{"compound": "CoRh", "space_group": "P4/mmm", "system": "periodic 1/1 multilayer", "method": "DFT (PBE)", "density of states within about 0.4 eV of the Fermi level [states/eV per atom]": 1.594, "spin polarisation near the Fermi level [%]": -14.98, "largest spin moment on one atom [μB]": 1.630}
{"compound": "MnFe3Pt2Ni2", "space_group": "Amm2", "method": "DFT (PBEsol)", "calculated band gap [eV]": 0.00}
{"compound": "CdHgSTe", "space_group": "P3m1", "method": "Stillinger-Weber (force field)", "volume [Å³/atom]": 29.1}
{"compound": "VTeSe", "system": "isolated sheet", "method": "vdW-DF", "calculated band gap [eV]": 0.19}
{"compound": "MoS2", "system": "isolated sheet, bilayer, parallel stacking, S over S", "method": "PET-OMat-S+D3(BJ) (machine-learned potential)", "binding energy of the two layers [J/m²]": 0.350}
{"compound": "AlGaNP", "space_group": "Pm", "system": "periodic 1/1 multilayer", "method": "DFT (PBE)", "mean distance from Ga to its nearest neighbour [Å]": 2.068, "mean distance from Al to its nearest neighbour [Å]": 1.963}
{"compound": "Pd2GeSi", "space_group": "Pmc2_1", "method": "DFT (PBE)", "volume [Å³/atom]": 15.8}
{"compound": "Ti2AlBi", "space_group": "Pmma", "method": "DFT (PBE)", "calculated band gap [eV]": 0.00}